2H-aluminum nitride, Au atom occupying an Al lattice site (Au<sub>Al</sub>), charge +1, spin 3/2, about C3v symmetry, nucleus: N with 3 Al at 1.89 to 1.90 Å and 1 Au at 2.12 Å, 2.12 Å from the atom with the most spin; HSE06 hybrid DFT; ¹⁴N isotropic hyperfine coupling constant 5.87 MHz; ¹⁴N anisotropic hyperfine constant b (A∥ = a + 2b) 5.69 MHz; ¹⁴N NQCC 4.07 MHz; EFG asymmetry parameter η 0.00; spin density integrated over the atom's Voronoi cell 0.418 electrons; integrated s spin density inside the atomic PAW sphere 0.012 electrons